DFT results

At the transition-state theory on r2SCAN+rVV10 level, the reaction Mo(NtBu)2(NMe2)* + H2 → MoH(NtBu)2* + HNMe2 on methylated amorphous SiO2 (a model of SiOCH), with 2.8 Si-CH3 and 1.4 OH per nm², carrying the product of O-H* + Mo(NtBu)2(NMe2)2 → O-Mo(NtBu)2(NMe2)* + HNMe2 (1.45 nm² cell, gas at 10 Pa) (remark: not checked against measurements; one patch of a glass that a learned potential made; the reference surface relaxed to a lower form; the slab may have a lower form) shows a log10 of the net turnover frequency in s⁻¹ at 150 °C, neglecting competing reactions of -12.5, a log10 of the net turnover frequency in s⁻¹ at 250 °C, neglecting competing reactions of -9.6, a log10 of the net turnover frequency in s⁻¹ at 350 °C, neglecting competing reactions of -7.6 and a log10 of the net turnover frequency in s⁻¹ at 450 °C, neglecting competing reactions of -6.2.